Computed values

compound & system & theory & remark & E_B(N 1s) (E_F = 0, calibrated to one experimental line) [eV] \\
\hline
p(2×2)-O/Ir(111) (0.25 ML, fcc hollow) & N atom (bonded to 3 C and Al) of intact adsorbed AlH3(NMe3), adsorbed at a surface density of 0.98 × 10¹⁴ per cm² & RPBE ΔSCF on r2SCAN+rVV10 geometries & its lab check passed, but had no case like this; at best metastable, as a reacted form is lower & 399.45 \\